Ru_i in Si-rich a-SiN:H with 13 at.% H, charge +1, Fermi level at mid-gap, mean over cells' lowest sites / r2SCAN meta-GGA (remark: not checked against measurements; the glass is a bond-switching model) / solution energy (against bulk Ru) 1.54 eV / solution energy (against a free Ru atom) -4.73 eV
single Zn impurity atom in low-density glassy SiO<sub>2</sub>, charge +1, Fermi level at mid-gap, mean over cells' lowest sites / r2SCAN+rVV10 on r2SCAN geometries (remark: not checked against measurements; the glass is a bond-switching model) / solution energy (against bulk Zn) 2.22 eV / solution energy (against a free Zn atom) 0.54 eV
single In impurity atom in low-density glassy SiO<sub>2</sub>, charge 0, mean over cells' lowest sites / HSE06 on r2SCAN geometries (remark: not checked against measurements; the glass is a bond-switching model) / solution energy (against a free In atom) -0.07 eV
CH<sub>2</sub>-bridged OSG (SiCOH) with CH<sub>2</sub> at 25% of the bridging sites (modeled as Si<sub>32</sub>C<sub>16</sub>O<sub>48</sub>H<sub>32</sub>), one NO molecule, at one cell's lowest site, centred 3.08 Å from the nearest atom of the undisturbed glass, closest contact N to O 2.88 Å / rev-vdW-DF2 on r2SCAN+rVV10 geometries (remark: not checked against measurements; the glass is a bond-switching model; the search can miss sites where the gas takes an electron or reacts) / solution energy (from the free gas, negative if bound) -0.27 eV
an extra Mo atom in amorphous Zr2Al2O7, charge +2, Fermi level at mid-gap, mean over cells' lowest sites / r2SCAN meta-GGA (remark: not checked against measurements; a learned potential made the glass) / solution energy (against bulk Mo) 1.44 eV / solution energy (against a free Mo atom) -4.18 eV
SiO<sub>2</sub> in the amorphous state, one NH3 molecule, at one cell's lowest site, centred 2.28 Å from the nearest atom of the undisturbed glass, closest contact N to Si 2.03 Å / rev-vdW-DF2 on r2SCAN+rVV10 geometries (remark: not checked against measurements; a learned potential made the glass) / solution energy (from the free gas, negative if bound) -0.75 eV
amorphous SiBCN with 8% H (modelled as Si28B24N54C8H10), one Ne atom, at one cell's lowest site, centred 2.57 Å from the nearest atom of the undisturbed glass, closest contact Ne to H 2.58 Å / r2SCAN+rVV10 (remark: not checked against measurements; the glass is a bond-switching model) / solution energy (from the free gas, negative if bound) -0.18 eV / zero-point correction to the solution energy 0.01 eV
a-SiOₓ (x = 1.75, Si<sub>40</sub>O<sub>70</sub> model), one H2 molecule, at one cell's lowest site, centred 3.14 Å from the nearest atom of the undisturbed glass, closest contact H to O 2.94 Å / r2SCAN on r2SCAN+rVV10 geometries (remark: not checked against measurements; the glass is a bond-switching model) / solution energy (from the free gas, negative if bound) -0.05 eV
an extra Ru atom in amorphous HfO2, charge +2, Fermi level at mid-gap, mean over cells' lowest sites / r2SCAN meta-GGA (remark: not checked against measurements; a learned potential made the glass) / solution energy (against bulk Ru) 2.66 eV / solution energy (against a free Ru atom) -3.61 eV
an extra Cu atom in hydrogenated amorphous silicon, with 10% H, charge 0, mean over cells' lowest sites / PBEsol on r2SCAN geometries (remark: not checked against measurements; a learned potential made the glass; charge or spin leaves the guest in some cells; the glass settled further in some cells) / solution energy (against bulk Cu) 0.20 eV / solution energy (against a free Cu atom) -3.87 eV
interstitial Mg in organosilicate glass (SiCOH) with CH<sub>2</sub> making up a quarter of the inter-silicon bridges, charge +1, Fermi level at mid-gap, mean over cells' lowest sites / PBEsol on r2SCAN geometries (remark: not checked against measurements; the glass is a bond-switching model) / solution energy (against bulk Mg) 1.29 eV / solution energy (against a free Mg atom) -0.42 eV
TaC [Fm-3m], N bound to the C vacancy, N next to 6 Ta, including the vacancy's formation, N taken from NH3 with release of H2, removed C referred to the pure element / RPBE on rescaled r2SCAN geometries (remark: not checked against measurements) / solution energy (without zero-point energy) 0.58 eV / solution energy (with zero-point energy from r2SCAN) 0.15 eV
IrAl [Pm-3m], interstitial O, most stable site, O next to 2 Al and 2 Ir, O taken from H2O with release of H2 / RPBE on rescaled r2SCAN geometries (remark: not checked against measurements; the real crystal is probably full of vacancies, unlike this ideal one) / solution energy (without zero-point energy) 3.54 eV / solution energy (with zero-point energy from r2SCAN) 3.35 eV
an extra Ge atom in hydrogenated amorphous silicon carbonitride (SiCN:H) with 39% H, charge +2, Fermi level at mid-gap, mean over cells' lowest sites / r2SCAN+rVV10 on r2SCAN geometries (remark: not checked against measurements; the glass is a bond-switching model) / solution energy (against bulk Ge) 3.73 eV / solution energy (against a free Ge atom) -0.33 eV
porous OSG (SiCOH) with CH3/Si = 2/3 (Si<sub>27</sub>C<sub>18</sub>O<sub>45</sub>H<sub>54</sub> cell), one NH3 molecule, at one cell's lowest site, centred 2.47 Å from the nearest atom of the undisturbed glass, closest contact H to O 2.39 Å / rev-vdW-DF2 on r2SCAN+rVV10 geometries (remark: not checked against measurements; the glass is a bond-switching model) / solution energy (from the free gas, negative if bound) -0.33 eV
added Sb atom in a-Ta<sub>2</sub>N, relaxed from the largest voids, mean over sites / RPBE on r2SCAN geometries (remark: not checked against measurements; a learned potential made the glass; the glass settled further at some sites) / solution energy (against bulk Sb) 0.53 eV
H-containing amorphous SiOCN (11 at.% H, simulated as Si<sub>40</sub>O<sub>40</sub>N<sub>18</sub>C<sub>10</sub>H<sub>14</sub>), one Kr atom, at one cell's lowest site, centred 2.99 Å from the nearest atom of the undisturbed glass, closest contact Kr to H 3.00 Å / PBE0-D3(BJ) on r2SCAN+rVV10 geometries (remark: not checked against measurements; the glass is a bond-switching model) / solution energy (from the free gas, negative if bound) -0.33 eV
amorphous sp²-bonded BN, one Ne atom, at one cell's lowest site, centred 2.9 Å from the nearest atom of the undisturbed glass, closest contact Ne to B 2.93 Å / r2SCAN+rVV10 (remark: not checked against measurements; the glass is a bond-switching model; bonds of the glass change; counted from a lower form of the glass) / solution energy (from the free gas, negative if bound) -0.17 eV / zero-point correction to the solution energy 0.01 eV
Ta [Im-3m], Cu<sub>Ta</sub> / r2SCAN meta-GGA (remark: not checked against measurements) / solution energy (against bulk Cu) 0.67 eV
CuAl<sub>2</sub> [I4/mcm], Co<sub>Al</sub> / RPBE on r2SCAN geometries (remark: not checked against measurements) / solution energy (against bulk Co and bulk Al) 0.75 eV
NiAl [Pm-3m], N bound to the Ni vacancy, N next to 1 Ni and 4 Al, including the vacancy's formation, N taken from NH3 with release of H2, removed Ni referred to the pure element / r2SCAN+rVV10 on rescaled r2SCAN geometries (remark: not checked against measurements) / solution energy (without zero-point energy) 2.49 eV / solution energy (with zero-point energy from r2SCAN) 2.07 eV
MoC [P-6m2], Co<sub>i</sub> / PBEsol on r2SCAN geometries (remark: not checked against measurements) / solution energy (against bulk Co) 5.09 eV
TiAl<sub>3</sub> [I4/mmm], B bound to the Ti vacancy, B next to 5 Al and 3 Ti, host Al displaced off the lattice sites, including the vacancy's formation, B taken from B2H6 with release of H2, removed Ti referred to the pure element / r2SCAN+rVV10 on rescaled r2SCAN geometries (remark: not checked against measurements; a site further from the vacancy may bind it more) / solution energy (without zero-point energy) 3.61 eV / solution energy (with zero-point energy from r2SCAN) 3.23 eV
hydrogenated amorphous silicon carbonitride (SiCN:H) with 39% H (modelled as Si36N22C28H54), one Cl2 molecule, at one cell's lowest site, centred 2.8 Å from the nearest atom of the undisturbed glass, closest contact Cl to N 2.21 Å / r2SCAN+rVV10 (remark: not checked against measurements; the glass is a bond-switching model; for the intact gas, which may also react with the glass; the gas is partly an ion, which semilocal DFT favours) / solution energy (from the free gas, negative if bound) -0.99 eV / zero-point correction to the solution energy 0.02 eV